Within r2SCAN+U, Bi1 Cr1 O6 Ti1 in No. 102 is found to have a theoretical electronic band gap of 0.84 eV.

Within r2SCAN+U, double perovskite La2MnCrO6 (remark: elastically unstable) is found to have a density of 6.64 g/cm3.

RbCmTe4 in No. 125 was studied in r2SCAN+rVV10, where its electron effective mass in the ab plane equals 0.54 m_e and its conduction-band effective mass along c equals 6.3 m_e.

Within r²SCAN, Al2 Pt3 Y1 in No. 194 is found to have a cell volume per atom of 17.1 Å³ per atom.

Au1 Na5 O3 in No. 12 was studied in r²SCAN, where its convex hull distance ΔE_hull equals 24 meV/atom, its E_coh per atom equals 3.15 eV per atom, its density equals 4.39 g/cm3 and its formation energy E_f calculated with spin–orbit coupling (SOC) equals -1.227 eV per atom.

Cd1 Er2 Ge2 in No. 127 was studied in HSE (remark: 4f levels left out), where its theoretical electronic band gap equals 0.00 eV.

Ba5 Bi1 In2 in No. 140 was studied in r²SCAN, where its local magnetic moment on In equals 0.08 μ_B.

Fr1 Ge1 H3 in No. 31 was studied in r2SCAN+rVV10, where its Ge 4s orbital occupancy per atom equals 1.5, its normalized first moment of the occupied Ge 4s projected density of states about the VBM equals -7.43 eV, its Ge 4p orbital occupancy per atom equals 2.9, its normalized first moment of the occupied Ge 4p projected density of states about the VBM equals -2.64 eV, its H 1s orbital occupancy per atom equals 1.1 and its normalized first moment of the occupied H 1s projected density of states about the VBM equals -4.65 eV.